Computed values

* Si-terminated C54 TiSi2(010) under a thin melt-quenched SiO2 layer, layer of 39 atoms per nm², mean of 2 samples, cut with its top layer 0.72 Å above the next (Ti) layer, 163 Å² surface cell, with a the shortest axis and c the longest: DFT (r2SCAN) (remark: a learned potential made the layer; the bare face reconstructs in this cell) mean Si-O bond length between added atoms and the substrate 1.70 Å, mean Ti-O bond length between added atoms and the substrate 2.13 Å, mean Ti-Si bond length between added atoms and the substrate 2.83 Å
* C54 TiSi2(001) with one adsorbed O atom per cell, 157 Å² surface cell, with a the shortest axis and c the longest: DFT (r2SCAN) (remark: the bare face reconstructs in this cell) mean Si-O bond length between added atoms and the substrate 1.68 Å, mean Ti-O bond length between added atoms and the substrate 1.88 Å